Calculated properties

Task: estimate the a collision-limit estimate on PBE0-D3(BJ) result for the gas-phase reaction SnMe3(OSiH3) → SnMe2(OSiH3) + Me (remark: not checked against measurements).
Answer: log10 of an upper bound on the high-pressure rate constant in s⁻¹ at 200 °C -13.0, log10 of an upper bound on the high-pressure rate constant in s⁻¹ at 300 °C -7.6 and log10 of an upper bound on the high-pressure rate constant in s⁻¹ at 400 °C -3.8

Q: What does RPBE//r2SCAN+rVV10 give for the etch step *MoCl4 + *Cl → MoCl5(g) (the Mo is an adatom, and takes Cl from the terrace) on Mo(110) bearing 5.4 terrace Cl per nm² (1.12 nm² cell) (remark: not checked against measurements; the open-shell product is less sure)?
A: The overall activation energy with desorption included, taken as the largest climb from any state to a later one is 3.10 eV.

Task: estimate the PBEsol on rescaled r2SCAN geometries (VASP) result for Bi on P's site at the antiphase boundary on (110) in GaP (space group F-43m) (after sliding sideways from the ideal structure, charge 0, relative to its site in the bulk) (remark: not checked against measurements; the reference site may not be converged).
Answer: E_seg (1.0 Å from the fault midplane, coordinated by 1 P + 3 Ga) -0.205 eV and segregation energy at a site with 4 gallium neighbours, 2.9 Å from the fault centre 0.107 eV

Task: estimate the harmonic transition-state theory on r2SCAN+rVV10//rev-vdW-DF2 result for the reaction Rh(cyclo[CH2CH2CHCHCH2CHCHCH])(EtCp)* → Rh(EtCp)* + cyclo[CH2CH2CHCHCH2CHCHCH]* on Rh(211) (remark: the same calculation in rev-vdW-DF2 missed its lab check on barriers; close to its periodic image, so may depend on the cell's size; the barrier may be far too high, as the path may not begin at the reactant's lowest pose; the slab's lower magnetic state isn't used).
Answer: log10(kf/s⁻¹) at 200 °C 4.3, log10(kf/s⁻¹) at 300 °C 5.9, log10(kf/s⁻¹) at 400 °C 7.0 and log₁₀(k_−1/s⁻¹), reverse step, per site with θ = 1 for each reacting adsorbate, T = 300 °C -3.4